Simulation summary

At the PBEsol+DMFT level, a (101̄1) slab of Mn₃Sb₂ in R3̄m (9.0 Å film) shows a calculated band gap of 0.00 eV.

At the HSE06 level, a (101̄0) slab of CdCo₂F₆ in P3̄1m (13.4 Å film) shows a calculated band gap of 3.86 eV.

According to HSE06, the (001) surface of CaIrGa4 in Pmma (20.7 Å film) has a calculated band gap of 0.00 eV.

According to HSE06, Cu₂ZnSiSe₂Te₂ in Fmm2 has a calculated band gap of 1.04 eV.